HSE06 run on tetragonal zircon bismuth vanadate in I41/amd, No. 141, hydrogen incorporated on the oxygen sublattice (H_O), 1 out of 24 finished: calculated maximum bandgap in the neighbourhood of the Fermi energy = 2.429 eV, calculated energy gap between occupied and unoccupied states = 2.429 eV, total magnetic moment per cell = 1 μ_B, maximum spin magnetic moment on a single atom = 0.723 μ_B
r2SCAN run on CoNi2(001) surface in Immm, No. 71, film 3.7 angstroms in thickness finished: electron work function = 4.32 eV
r2SCAN run on CaGa4O7 in C2/c, Nb substituting for Ca, 1 in 4 finished: a = 12.95 angstrom, length of lattice vector b = 9.110 angstrom, cell parameter along the c axis = 5.615 angstrom, average distance from the impurity site to the 5 nearest atoms = 2.166 angstrom, relative change in volume per atom = -0.902 %
PBEsol run on Zr3Mn3Ge2Si(10-10) surface in P-62m, No. 189, film 11.3 angstroms in thickness finished: E_surf = 2.31 J/m²
r2SCAN+D3(BJ) run on Ti4Zn in I4/mmm, No. 139, neutral vacant titanium site (Va_Ti) (next to 12 Ti), 25-atom cell, Ti-rich growth conditions finished: formation energy E_f = 2.59 eV
r2SCAN+D4 run on Ga5AlP6 in Pmm2, No. 25, selenium incorporated on the phosphorus sublattice (Se_P) (site 1 of 4), 1 out of 12 finished: ΔE_sub = 0.92 eV
PBEsol run on HgAs2 in P-3m1, (10-11) surface, 11.1 Å film finished: E_surf = 0.51 J/m²
LDA run on Na3BiO4 in P2/c, (010) surface, 13.4 Å film finished: E_vac − E_CBM = 4.02 eV